Computed values

- clean TiN(100), reaction [C8H17O3P]H* + MoCl5 → [C8H17O3P]MoCl4* + HCl at a full inhibitor layer of octylphosphonic acid (bound by OctPO3H2 → PC8H18O3* + ½ H2; 5.0 per nm²), less one molecule per cell,, 1.78 nm² cell: r²SCAN+rVV10 (remark: not checked against measurements; an unconfirmed saddle) energy of the transition state with respect to the separated reactants -0.53 eV
- a-HfO2 with an OH site density of 6.7 sites/nm², ZrCl4 adsorbed on a full inhibitor layer of (dimethylamino)trimethylsilane (bound by SiMe3(NMe2) + H* → SiC3H9* + C2H7N; 2.5 per nm²), less one molecule per cell,, 1.19 nm² cell: optB88-vdW//r²SCAN+rVV10 (remark: not checked against measurements; one patch of a glass that a learned potential made) E_ads of the molecule (negative = bound) -2.10 eV
- a-SiO2 with an OH site density of 4.1 sites/nm², reaction Mo(CO)6 → Mo(CO)5* + CO at a full inhibitor layer of octylphosphonic acid (bound by OctPO3H2 + OH* → PC8H18O3* + H2O; 4.1 per nm²), less one molecule per cell,, 1.45 nm² cell: rev-vdW-DF2//r²SCAN+rVV10 (remark: not checked against measurements; one patch of a glass that a learned potential made; the reference layer relaxed to a lower form; the slab has a lower form) ΔE, separated reactants → adsorbed products 1.12 eV
- a-Si3N4 surface bearing 4.3 NH2 groups and 4.3 NH groups per nm², HfCl4 adsorbed on a full inhibitor layer of pinacolborane (bound by HBpin + H* → BC6H12O2* + H2; 1.7 per nm²), 1.16 nm² cell: optB88-vdW//r²SCAN+rVV10 (remark: not checked against measurements; one patch of a glass that a learned potential made; the slab has a lower form) E_ads of the molecule (negative = bound) -1.62 eV
- clean Ta(110) surface, reaction Ru(EtCp)2 → Ru(EtCp)* + EtCp* (Ru(EtCp)2 = bis(ethylcyclopentadienyl)ruthenium), 1.23 nm² cell, gas at 10 Pa: transition-state theory on rev-vdW-DF2//r²SCAN+rVV10 (remark: this method missed its lab check on sticking probabilities; a higher saddle may lie on the way; the adsorbed molecule has a nearly broken bond) log10 of the site-normalized net reaction rate in s⁻¹ at 150 °C, with competing channels neglected 4.1, log10 of the site-normalized net reaction rate in s⁻¹ at 250 °C, with competing channels neglected 4.1, log10 of the site-normalized net reaction rate in s⁻¹ at 350 °C, with competing channels neglected 4.1, log10 of the site-normalized net reaction rate in s⁻¹ at 450 °C, with competing channels neglected 4.1
- amorphous WO3 with 4.1 OH/nm² (model of the native oxide on W), reaction O-[C6H11]* + MoO2Cl2 → O-MoOCl2(O[C6H11])* at a full inhibitor layer of 3-hexyne (bound by hexyne + H* → C6H11*; 2.7 per nm²), less one molecule per cell,, 1.46 nm² cell, gas at 10 Pa: transition-state theory on optB88-vdW//r²SCAN+rVV10 (remark: not checked against measurements; one patch of a glass that a learned potential made; with estimated vibrations) log10 of the forward rate constant from the adsorbed state (s⁻¹) at 400 °C -3.2
- clean Cu(111) surface, reaction Hf(MeCp)2Me2 → Hf(MeCp)2Me* + Me* (Hf(MeCp)2Me2 = dimethylbis(methylcyclopentadienyl)hafnium) at a full inhibitor layer of butanethiol (bound by BuSH → C4H9S* + ½ H2; 6.1 per nm²), less one molecule per cell,, 1.48 nm² cell: optB88-vdW//r²SCAN+rVV10 (remark: not checked against measurements; a higher saddle may lie on the way; a surface atom is drawn up, over an unknown barrier; from a constrained structure, not a true saddle; its electronic state is in doubt; the inhibitors move aside, over an unknown barrier) energy of the transition state with respect to the separated reactants 2.23 eV, activation barrier from the adsorbed state 3.15 eV, inhibitor-induced shift in transition-state energy (inhibited minus uninhibited surface, each at its best site) 2.33 eV
- clean Co(0001) surface, reaction [C4H10O3P]* + HfCl4 → Cl* + [C4H10O3P]HfCl3* at a full inhibitor layer of butylphosphonic acid (bound by BuPO3H2 → PC4H10O3* + ½ H2; 5.4 per nm²), less one molecule per cell,, 1.47 nm² cell: rev-vdW-DF2//r²SCAN+rVV10 (remark: not checked against measurements) ΔE, separated reactants → adsorbed products -0.91 eV
- a-Al2O3 with an OH site density of 7.2 sites/nm², reaction C8H11O2Si* + H* → C6H6 + C2H6O2Si* at a full inhibitor layer of trimethoxy(phenyl)silane (bound by SiPh(OMe)3 + H* → SiC8H11O2* + CH4O; 1.8 per nm²), 1.11 nm² cell: optB88-vdW//r²SCAN+rVV10 (remark: r2SCAN+rVV10 missed its lab check on layers' densities and losses; one patch of a glass that a learned potential made; the gaseous product is hardly bound there; the slab has a lower form) reaction energy to the adsorbed products 1.26 eV
- bare NiAl(110), reaction Ru(EtCp)2 → Ru(EtCp)* + EtCp* (Ru(EtCp)2 = bis(ethylcyclopentadienyl)ruthenium), 0.92 nm² cell: rev-vdW-DF2//r²SCAN+rVV10 (remark: not checked against measurements) energy of the adsorbed products relative to the separated reactants, with surface annealing -0.26 eV
- hydroxylated monoclinic ZrO2(-111), with 4.5 bridging OH per nm², carrying the product of O-H* + Ru(PhEt)(Et-chd) → O-Ru(PhEt)(Et-chd·H)*, reaction Ru(PhEt)(Et-chd·H)* + H2 → RuH(PhEt)* + Et-chd·H2, 1.33 nm² cell, gas at 10 Pa: transition-state theory on optB88-vdW//r²SCAN+rVV10 (remark: not checked against measurements; a lower path may exist; its electronic state is in doubt; the saddle may be that of another motion; with estimated vibrations) Arrhenius activation energy at 250 °C, relative to the adsorbed state 1.41 eV, log10 of the forward rate constant from the adsorbed state (s⁻¹) at 250 °C 0.4, log10(k_rev/s⁻¹) at 250 °C -1.0, base-10 logarithm of the reactive sticking coefficient, 250 °C -12.2
- disordered RuO2 layer on Ru(0001), with 3.8 OH per nm² (a model of ruthenium's native oxide), reaction Ti(NMe2)4 → Ti(NMe2)3* + NMe2* (Ti(NMe2)4 = tetrakis(dimethylamido)titanium), 1.57 nm² cell, gas at 10 Pa: transition-state theory on rev-vdW-DF2//r²SCAN+rVV10 (remark: this method missed its lab check on sticking probabilities; includes a change of the surface's moments; includes a rearrangement of the surface; its electronic state is in doubt; one patch of a glass that a learned potential made; other bonds change too; the product can fall back, so it assumes a further step that takes 1 s; with estimated vibrations) log10 of the site-normalized net reaction rate in s⁻¹ at 150 °C, with competing channels neglected -7.7, log10 of the site-normalized net reaction rate in s⁻¹ at 250 °C, with competing channels neglected -6.3, log10 of the site-normalized net reaction rate in s⁻¹ at 350 °C, with competing channels neglected -5.5, log10 of the site-normalized net reaction rate in s⁻¹ at 450 °C, with competing channels neglected -6.8
- bare Ru(0001), reaction Hf(NMe2)4 → Hf(NMe2)3* + NMe2* (Hf(NMe2)4 = tetrakis(dimethylamido)hafnium) at a full inhibitor layer of benzenethiol (bound by PhSH → C6H5S* + ½ H2; 1.9 per nm²), 1.57 nm² cell: r²SCAN+rVV10 (remark: not checked against measurements; an unconfirmed saddle; the inhibitors move aside, over an unknown barrier) energy of the transition state with respect to the separated reactants 0.93 eV, activation barrier from the adsorbed state 1.83 eV, inhibitor-induced shift in transition-state energy (inhibited minus uninhibited surface, each at its best site) 4.13 eV
- bare TiSi2 (C54) (001), reaction Hf(NMe2)4 → C8H23HfN4* + H* (by C-H scission; Hf(NMe2)4 = tetrakis(dimethylamido)hafnium) at a full inhibitor layer of 3-hexyne (bound by hexyne → C6H9* + H*; 2.6 per nm²), 1.57 nm² cell, gas at 10 Pa: transition-state theory on r²SCAN+rVV10 (remark: not checked against measurements; a product has no bond to the surface, and might desorb; the slab has a lower form; with estimated vibrations) log10(k_rev/s⁻¹) at 250 °C 9.4
- clean W(110) surface, reaction C6H5S* + H2O → PhSH + OH* at a full inhibitor layer of benzenethiol (bound by PhSH → C6H5S* + ½ H2; 2.0 per nm²), 1.48 nm² cell: r²SCAN+rVV10 d_TS(H–S) of the bond formed in the reaction 1.53 angstrom, d_TS(O–H) of the bond cleaved in the reaction 1.37 angstrom, S-W interatomic distance at the TS geometry (min. of 3 bonds broken in the reaction) 2.62 angstrom, longest of the 3 scissile S–W bond lengths in the TS geometry 3.52 angstrom, C-W interatomic distance at the TS geometry (min. of 10 bonds broken in the reaction) 2.21 angstrom, longest of the 10 scissile C–W bond lengths in the TS geometry 3.10 angstrom
- wurtzite CoO(0001) with 5.7 bridging OH per nm² (a model of cobalt's native oxide), carrying the product of Mo(CO)6 → Mo(CO)5* + CO, reaction Mo(CO)5* + H2 → Mo(CO)5(H2) (which leaves the surface), 1.40 nm² cell, gas at 10 Pa: transition-state theory on rev-vdW-DF2//r²SCAN+rVV10 (remark: not checked against measurements; this method nearly closes the oxide's gap) log10 of the site-normalized net reaction rate in s⁻¹ at 150 °C, with competing channels neglected -5.3, log10 of the site-normalized net reaction rate in s⁻¹ at 250 °C, with competing channels neglected -3.6, log10 of the site-normalized net reaction rate in s⁻¹ at 350 °C, with competing channels neglected -2.5, log10 of the site-normalized net reaction rate in s⁻¹ at 450 °C, with competing channels neglected -1.6
- hydroxylated wurtzite ZnO(0001), with 5.6 bridging OH per nm², MoCl5 adsorbed on a full inhibitor layer of aniline (bound by aniline + OH* → C6H6N* + H2O; 4.9 per nm²), 1.44 nm² cell, gas at 10 Pa: transition-state theory on HSE06-D3(BJ)//r²SCAN+rVV10 (remark: not checked against measurements; the adsorbed precursor is ionized, so this holds only at about one per cell; the polar slab has an unscreened field; with estimated vibrations) log₁₀ of the equilibrium fractional surface coverage of the undissociated molecule at 400 °C, reactions excluded -6.3
- bare cubic-phase TaN(100) with a distortion, reaction Mo(PhEt)2 → C16H19Mo* + H* (by C-H scission, on the surface's metal atoms; Mo(PhEt)2 = bis(ethylbenzene)molybdenum), 1.54 nm² cell: rev-vdW-DF2//r²SCAN+rVV10 (remark: not checked against measurements; a structure isn't fully relaxed; its electronic state is in doubt; the ideal slab's distortion is peculiar to this cell) ΔE, separated reactants → adsorbed products -2.16 eV
- clean NiSi(010) (Pnma setting, b the shortest axis), reaction Hf(NMe2)4 → C8H23HfN4* + H* (by C-H scission; Hf(NMe2)4 = tetrakis(dimethylamido)hafnium) at a full inhibitor layer of aniline (bound by aniline → C6H6N* + H*; 2.7 per nm²), less one molecule per cell,, 1.13 nm² cell: r²SCAN+rVV10 (remark: not checked against measurements; the slab has a lower form) ΔE, separated reactants → adsorbed products -0.54 eV
- Mo(110) surface covered by half a monolayer of oxygen on triply coordinated sites in a (2×1) pattern, MoCl5 adsorbed on a full inhibitor layer of butanethiol (bound by BuSH → C4H9S* + ½ H2; 5.0 per nm²), 1.82 nm² cell, gas at 10 Pa: transition-state theory on r²SCAN+rVV10 (remark: not checked against measurements; each molecule is taken to wait as the bound ion; the adsorbed precursor is ionized, so this holds only at about one per cell; with estimated vibrations) log₁₀ of the equilibrium fractional surface coverage of the undissociated molecule at 400 °C, reactions excluded -1.6
- amorphous MoO3 with 4.1 × 10¹⁴ OH/cm² (model of Mo native oxide), reaction O-H* + Ru(EtCp)2 → O-Ru(EtCp)* + EtCpH (Ru(EtCp)2 = bis(ethylcyclopentadienyl)ruthenium) at a full inhibitor layer of ethanol (bound by EtOH + OH* → C2H5O* + H2O; 3.4 per nm²), less one molecule per cell,, 1.46 nm² cell: r²SCAN+rVV10 (remark: not checked against measurements; one patch of a glass that a learned potential made) ΔE, separated reactants → adsorbed products -0.88 eV
- 4H-SiC(0001) with 1 ML of OH (one atop each surface Si), reaction O-H* + Mo(PhEt)2 → O-Mo(PhEt)(PhEt·H)* (Mo(PhEt)2 = bis(ethylbenzene)molybdenum), 0.98 nm² cell, gas at 10 Pa: transition-state theory on optB88-vdW//r²SCAN+rVV10 (remark: r2SCAN+rVV10 missed its lab check on sticking probabilities; a lower path may exist; an electron probably moves on adsorption; crowded by its periodic images; on the hexagonally stacked one of this polytype's two terraces; the path runs on past a lower product; the product can fall back, so it assumes a further step that takes 1 s; with estimated vibrations) log10 of the site-normalized net reaction rate in s⁻¹ at 150 °C, with competing channels neglected -25.9, log10 of the site-normalized net reaction rate in s⁻¹ at 250 °C, with competing channels neglected -23.6, log10 of the site-normalized net reaction rate in s⁻¹ at 350 °C, with competing channels neglected -22.1, log10 of the site-normalized net reaction rate in s⁻¹ at 450 °C, with competing channels neglected -20.9
- bare Rh(111), reaction [C4H9S]* + MoCl5 → Cl* + [C4H9S]MoCl4 at a full inhibitor layer of butanethiol (bound by BuSH → C4H9S* + ½ H2; 7.0 per nm²), less one molecule per cell,, 0.99 nm² cell, gas at 10 Pa: transition-state theory on rev-vdW-DF2//r²SCAN+rVV10 (remark: not checked against measurements; a higher saddle may lie on the way; a lower path may exist; each molecule is taken to wait as the bound ion; from a constrained structure, not a true saddle; its electronic state is in doubt; r2SCAN+rVV10's magnetism here may be an artefact; the adsorbed precursor is ionized, so this holds only at about one per cell; the reference layer relaxed to a lower form; the true top may be higher; with estimated vibrations) log10 of the site-normalized net reaction rate in s⁻¹ at 250 °C, with competing channels neglected -28.0, log10 of the site-normalized net reaction rate in s⁻¹ at 400 °C, with competing channels neglected -22.1, log10 of the site-normalized net reaction rate in s⁻¹ at 550 °C, with competing channels neglected -18.3